Simulation summary

formula & system & method & magnetic moment within the N's atomic spheres (at 54.76 fs) [μB] & magnetic moment within the N's atomic spheres (at 70.9 fs) [μB] & magnetic moment within the N's atomic spheres (at 85.61 fs) [μB] & magnetic moment within the N's atomic spheres (at 102.33 fs) [μB] \\
\hline
initially bare cubic TaN(100), then modified (N replaced by O: 5.2 per nm²) & recoil ejection of N from the surface, 11.41 eV primary knock-on atom N, 2.38 Å deeper than the outermost atom, 4 N–Ta bonds to the slab, directed along the normal toward vacuum, 0.77 nm² cell, 0 K, one simulation & r²SCAN molecular dynamics & 1.78 & 1.85 & 1.90 & 1.92 \\